Simulation summary

Within DFT-r2SCAN, Cd1 Mg3 P3 Rb1 (Pmm2, No. 25) is found to have a volume of 24.5 Å³ per atom.

Co1 S4 Zr2 (Cm, No. 8) was studied in DFT-PBEsol, where its volume equals 18.3 Å³ per atom.